First-principles data

[r2SCAN] YLaGe (I4/mmm): states at the Fermi level per eV per atom of its element (La 5d) = 0.64, states at the Fermi level per eV per atom of its element (La 4f) = 0.062, states at the Fermi level per eV per atom of its element (Y 4d) = 0.81, states at the Fermi level per eV per atom of its element (Ge 4s) = 0.007, states at the Fermi level per eV per atom of its element (Ge 4p) = 0.13
[r²SCAN+rVV10 shifted to the HSE06 gap] C5H3N3O2 (P21/c): onset of direct absorption at 1 per μm = 4.11 eV, calculated onset above band gap = 0.00 eV, onset of direct absorption at 10 per μm = 4.48 eV, direct absorption at 589 nm = 0.00 per μm, efficiency of an ideal solar cell 0.5 μm thick by direct absorption = 0.0 %
[HSE06] BaCo₃C₄O₁₂ (R3): calculated least direct gap = 4.64 eV
[r²SCAN+rVV10] C₁₂H₁₄CoN₄O₄S₂ (P1̄): magnetisation = 0.089 T